DFT results

At the ωB97M-V//ωB97X-D3(BJ) level, gaseous W(CO)4(py) (name: tetracarbonyl(pyridine)tungsten) shows a proportion of W 5d character in the vertically ionised molecular orbital of 57 %, a proportion of O 2p character in the vertically ionised molecular orbital of 22 %, a proportion of C 2p character in the vertically ionised molecular orbital of 16 % and an RMS radius of the vertically ionized orbital of 1.9 Å.